Computed values

CH3NCH2/Mo(111) by rev-vdW-DF2 → shortest bond from adsorbate C to surface Mo 2.32 Å, shortest bond from adsorbate N to surface Mo 2.15 Å, longest C-H bond length within the adsorbate 1.12 Å, longest C-N bond length within the adsorbate 1.46 Å